First-principles data

HfO2 (Pmn21), +1.12% shear strain between [100] and [010]; GW (G₀W₀@LDA); calculated smallest direct gap: 5.940 eV [experiment: unstrained HfO2 (phase not stated): smallest direct gap 5.9 eV]